Computed values

According to r²SCAN+rVV10, orthorhombic Rb2AuP [Cmcm] has a formation enthalpy of -0.6 eV/atom.

According to PBEsol, monoclinic Ra2BaUO6 [P21/c] has a formation enthalpy of -3.0 eV/atom.

According to r²SCAN+U, Ca7Mn3F20 [R-3m] has a formation enthalpy of -3.9 eV/atom.

According to PBE, tetragonal Ti4ReOs2Pt [I4/mmm] has a formation enthalpy of -0.7 eV/atom.

At the r²SCAN level, orthorhombic ordered Zr0.5Ti0.5NiSi [Pmn21] shows a formation enthalpy of -0.9 eV/atom.

At the r²SCAN level, Co2ZrSb [Fm-3m] shows a formation enthalpy of -0.3 eV/atom.

According to PBE, rhombohedral NpPtB2 [R-3m] has a formation enthalpy of 0.1 eV/atom.

At the r²SCAN level, CsPdF4 [Imma] shows a formation enthalpy of -2.1 eV/atom.

According to r²SCAN, monoclinic TlMn2FeSe4 [P2] has a formation enthalpy of -0.7 eV/atom.

At the r²SCAN+rVV10 level, trigonal NaTa2S4 [P-3m1] shows a formation enthalpy of -1.3 eV/atom.

According to PBE, orthorhombic K3FeS4 [Fmm2] has a formation enthalpy of -0.8 eV/atom.

According to r²SCAN, orthorhombic CuS2 (copper disulphide) [Pnma] has a formation enthalpy of -0.1 eV/atom.

According to r²SCAN, cubic PdBi [P213] has a formation enthalpy of -0.1 eV/atom.

At the r²SCAN level, Be3P2 [P-3m1] shows a formation enthalpy of -0.2 eV/atom.

As measured, FeF3 (R-3c) has a formation enthalpy of -1045 kJ/mol, or -2.708 eV/atom (298 K). According to r²SCANh, rhombohedral FeF3 [R-3c] has a formation enthalpy of -2.8 eV/atom.

At the r²SCAN level, hexagonal LiCuCl2 [P63/mmc] shows a formation enthalpy of -1.3 eV/atom.

At the r²SCAN+rVV10 level, tetragonal LuAgS2 [I41md] shows a formation enthalpy of -1.5 eV/atom.

According to r²SCAN+rVV10, monoclinic ScNbI7 [C2/m] has a formation enthalpy of -0.9 eV/atom.

According to r²SCAN+rVV10, monoclinic SbOF (antimony(III) oxide fluoride) [P21/m] has a formation enthalpy of -1.9 eV/atom.

According to PBE, monoclinic Sc2Ta3C5 [C2/m] has a formation enthalpy of -0.7 eV/atom.

According to r²SCANh, TiVF8 [P4/mmm] has a formation enthalpy of -3.4 eV/atom.

According to r²SCAN, LiMgCo4 [F-43m] has a formation enthalpy of 0.1 eV/atom.

At the HSE06 level, tetragonal CsCo2O4 [I-4] shows a formation enthalpy of -1.2 eV/atom.

According to PBE, Pb2(BO3)Br [P321] has a formation enthalpy of -1.6 eV/atom.

According to r²SCAN, hexagonal La3TiP5 [P63/mcm] has a formation enthalpy of -1.4 eV/atom.

According to r²SCAN+rVV10, tetragonal La2MgSi2 [P4/mbm] has a formation enthalpy of -0.7 eV/atom.

At the r²SCAN level, rhombohedral Na3LaI6 [R3] shows a formation enthalpy of -1.6 eV/atom.

According to r²SCAN, tetragonal CuCr2TeSe2Cl [P41] has a formation enthalpy of -0.7 eV/atom.

According to r²SCAN+rVV10, orthorhombic Rb2CrBr2Cl2 [Cmce] has a formation enthalpy of -1.8 eV/atom.

At the r²SCAN level, cubic CuCoCr4S8 [F-43m] shows a formation enthalpy of -0.9 eV/atom.

At the r²SCAN level, FeBe3 [Pm-3m] shows a formation enthalpy of -0.2 eV/atom.

According to r²SCAN, orthorhombic GdCoC2 [Amm2] has a formation enthalpy of -0.3 eV/atom.